* SeSr2Te (P4/mmm, No. 123): HSE (remark: doubtful: it includes the strain energy of another functional's geometry) E_f -2.07 eV atom⁻¹
* AlAsGa3P2Sb (Pmm2, No. 25): GGA-PBEsol computed energy gap 0.49 eV
* AuIn5Sc (P4/mmm, No. 123): r²SCAN phonon-limited in-plane resistivity ρab at 300 K 25.76 μΩ cm, phonon-induced electrical resistivity in the c direction at 300 K 45.16 μΩ cm, electron-phonon coupling constant λ 0.778, electron mean free path at 300 K 5.180 nm
* TiN (titanium nitride) (R3m, No. 160): r²SCAN (remark: doubtful) room-temperature resistivity 49.2 μΩ cm [experiment: TiN (face-centred cubic, Fm-3m): resistivity = 25 μΩ cm (298 K)]
* F8MoOW (Cm, No. 8): vdW-DF-C09 average volume per atom 14.8 Å³/atom
* NbPt2 (I4/mmm, No. 139): LDA DOS near EF (about ±0.2 eV) 0.490 states/eV per atom, average vF 4.597 10⁵ m/s
* CH4 (methane) (C2/c, No. 15), P = 8 GPa: HISS computed energy gap 10.69 eV
* RhW4 (I4/m, No. 87): rev-vdW-DF2 DOS near EF (about ±0.2 eV) 1.050 states/eV per atom
* NiSi2Sr (C2/m, No. 12): HSE average volume per atom 18.9 Å³/atom
* GaRu3 (Fm-3m, No. 225): r²SCAN+rVV10 DOS near EF (about ±0.2 eV) 0.908 states/eV per atom, average vF 2.599 10⁵ m/s, electron spin polarization in an energy window around EF 37.14 %, maximum site-projected spin moment 1.700 Bohr magnetons
* NbW4Mo (C2/m), at 6 GPa: PET-OMAD-S (machine-learned potential) lowest zone-centre optic mode frequency (negative when imaginary) 148.2 cm⁻¹
* Au4Ga3Hf4In (P-43m, No. 215): optB88-vdW computed energy gap 0.55 eV